Simulation summary

transition-state theory with Eckart tunneling on r2SCAN-D4//ωB97X-D3(BJ) gives the gas-phase reaction Ru(C2H5)Cp(CO)2 + SiCl(OSiH3)3 → RuCpCl(CO)2 + Si(OSiH3)3(CH2CH3) (second reactant: a molecular model of a chloride; surface modeled: silica) (remark: not checked against measurements) a base-10 logarithm of the limiting high-pressure rate constant k∞ in cm³ molecule⁻¹ s⁻¹ at 100 °C of -42.2, a base-10 logarithm of the limiting high-pressure rate constant k∞ in cm³ molecule⁻¹ s⁻¹ at 200 °C of -37.1, a base-10 logarithm of the limiting high-pressure rate constant k∞ in cm³ molecule⁻¹ s⁻¹ at 300 °C of -33.7 and a base-10 logarithm of the limiting high-pressure rate constant k∞ in cm³ molecule⁻¹ s⁻¹ at 400 °C of -31.2.
ωB97M-V without VV10//ωB97X-D3(BJ) gives gaseous Mg(O2CH) (name: (formato)magnesium) (remark: not checked against measurements) a mean static electronic polarizability ⟨α⟩ of 9.85 Å3.